Simulation summary

With HSE06-D3(BJ)//r2SCAN+rVV10, we obtain for the etch reaction AlF3(s) + CH3CN(g) → AlF3(CH3CN)(g) of AlF3 in its bulk form (space group R-3c) (remark: only r2SCAN+rVV10 has a lab check's verdict) an overall reaction energy per removed atom of 1.70 eV.

With rev-vdW-DF2//r2SCAN+rVV10, we obtain for the reaction Al* + 3 HCl(g) + 2 pyridine(g) → Al vacancy holding 3 H + AlCl3(py)2(g) (py = pyridine) at a top Al atom (originally bonded to 3 O) on clean a-Al2O3 (surface unit cell of 1.11 nm²) (remark: not checked against measurements; one patch of a glass that a learned potential made) an overall reaction energy per removed atom of -4.25 eV.